First-principles data

We ran r²SCAN on UCuSn [P6_3/mmc, #194] (+1% biaxial strain parallel to (0001)) and found that its theoretical band-gap energy is 0.00 eV. Experiment gives unstrained UCuSn (CaIn2 type, P63/mmc) a band gap of 0 eV (a metal, no gap).
When Sr2Ni4Si3 [I-4m2, #119] is calculated with r²SCAN, the net magnetic moment μ is 0.12 μB/atom.
When Ga5Al3Sb8 [Amm2, #38] is calculated with PET-OMAD-S (machine-learned potential), the elastic-constant Debye temperature TD is 250.8 K.
We ran GGA-PBEsol on Hf2CrN [P6_3/mmc, #194] (remark: not the ground state) and found that its cell volume per atom is 14.6 A^3/atom.